crystal; space group; functional; remark; energy of mixing from Mn and Fe in the Pm-3n structure [meV/atom]
Mn-Fe compound MnFe3; Pm-3n; LAK; doubtful: it includes the strain energy of another functional's geometry; -149.0